Simulation summary

crystal; case; theory; remark; shortest axis of the pseudocubic unit cell [Å]; intermediate pseudocubic lattice parameter [Å]; long-axis lattice parameter of the pseudocubic cell [Å]
(Sc, F)-codoped HfO₂ in the antipolar Pbca structure (6.25% cation and 3.12% anion substitution, respectively); cell and ions relaxed to zero stress, single Hf₃₀Sc₂O₆₂F₂ SQS cell; r2SCAN+rVV10; not checked against measurements; 4.991; 5.054; 5.217